{"formula": "VTiHf₂O₈", "sg": "Pmm2", "case": "at p = 4.5 GPa", "xc": "SevenNet-l3i5 (machine-learned potential)", "volume [Å³ per atom]": 12.6}
{"formula": "PtZn2Si", "sg": "P63/mmc", "xc": "r²SCAN", "volume [Å³ per atom]": 15.1}